[LAK on r²SCAN geometries] InGaZnO4 in the amorphous phase, O atom (bonded to 2 In, 1 Ga and 1 Zn; 2.99 Å from the defect) at an O vacancy (charge 0; the missing O was bonded to 3 In and 1 Zn; nearest metals Zn at 1.6 Å, In at 2.0 Å, In at 2.3 Å, In at 2.5 Å and Zn at 3.0 Å) (remark: such values missed their lab check; a learned potential made the glass): ¹⁷O quadrupole coupling constant (C_Q) = 1.84 MHz
[GGA-PBEsol] amorphous SiO2 with 4.1 OH per nm², band of the Si-O stretch of OH bonded to Si (mixed with the motion of the slab's own bonds; the lower in wavenumber of 2 such; one mode per cell) at the reacting site before the step O-H* + O-SiMe2(NMe2)* → (O)2SiMe2* + HNMe2 (earlier: SiMe2(NMe2)2 binds at O-H and loses NMe2 as HNMe2), 1.5 nm² cell (remark: such values missed their lab check in r2SCAN+rVV10; one small patch, and a learned potential made the glass): harmonic normal-mode frequency = 909 cm-1
[GGA-PBEsol] Ge (space group Fd-3m, No. 227), under uniaxial tension along [110], all other stress components relaxed (remark: not checked against measurements): critical engineering strain εc at peak tensile stress = 17.5 %
[r²SCAN+rVV10] hydroxylated monoclinic HfO2(-111) surface (2.3 terminal OH/nm², 2.3 bridging OH/nm²), surface O atom (bonded to Hf, and to Si of the adsorbate; accepting an H bond from O; level with the adsorbate-free surface's top heavy atom) beside the adsorbed product of the step O-SiMe2(NMe2)* + H2O → O-SiMe2(OH)* + HNMe2 (earlier: SiMe2(NMe2)2 binds at O-H and loses NMe2 as HNMe2), θ = 0.76 nm⁻² (remark: the product may have lower forms): O–Hf bond length = 2.05 Å, O–Si bond length to the adsorbate = 1.62 Å, H···A hydrogen-bond length (accepted from O) = 2.12 Å
[HSE06+D3(BJ)//r²SCAN+rVV10] 4-atom Ag cluster on the clean buckled-dimer Si(100)-p(2×2) surface, best structure from the search, no reaction with the substrate (remark: the same calculation in r2SCAN+rVV10 missed its lab check; the program warned about an electronic state): average energy per atom needed to remove all atoms of the cluster from the surface to vacuum as free atoms = 2.68 eV, energy required to break up into separate 2- and 2-atom clusters on the surface = 0.24 eV
[harmonic transition-state theory on optB88-vdW//rev-vdW-DF2] reaction MoCp2Cl2* + Si* → MoCp2Cl* + SiCl* on Mo(110) (remark: the same calculation in rev-vdW-DF2 missed its lab check on barriers; the barrier may be too low, as DFT didn't follow the whole path; the barrier may be far too high, as the path may not begin at the reactant's lowest pose): log10 of the forward rate constant in s⁻¹ at 200 °C, per site at unit coverages = -0.9, log10 of the forward rate constant in s⁻¹ at 300 °C, per site at unit coverages = 1.5, log10 of the forward rate constant in s⁻¹ at 400 °C, per site at unit coverages = 3.3, log10 of the reverse rate constant in s⁻¹ at 300 °C, per site at unit coverages = -18.5
[CCSD(T)//ωB97X-D3(BJ)] gas-phase OH⁺ formation via e⁻ + SiCl2(OH)2 → SiCl2(OH) + OH⁺ + 2e⁻ (remark: not checked against measurements): thermochemical onset at 0 K = 18.64 eV
[HSE] β-Si3N4, substitutional Rh on the Si site (Rh_Si): emission bandwidth at 300 K for hole capture by a center of charge -2 = 0.65 eV
[transition-state theory on rev-vdW-DF2//r²SCAN+rVV10] clean (0001) facet of Ru, reaction Hf(NMe2)4 → C8H23HfN4* + H* (by C-H scission; Hf(NMe2)4 = tetrakis(dimethylamido)hafnium) at a full inhibitor layer of isopropanol (bound by iPrOH → C3H7O* + ½ H2; 3.8 per nm²), less one molecule per cell,, in-plane cell area 1.57 nm², pressure of the gas 10 Pa (remark: not checked against measurements; no path to this product was searched; the inhibitors move aside, over an unknown barrier; with estimated vibrations): lg(k_rev/s⁻¹), T = 250 °C = 5.9
[rev-vdW-DF2] the reaction Mo(PF3)4* → Mo(PF3)3* + PF3* on Si-terminated Mo3Si(110) (remark: this method puts whole depositions too far uphill): reaction energy E_rxn, non-interacting separate adsorbates = -1.24 eV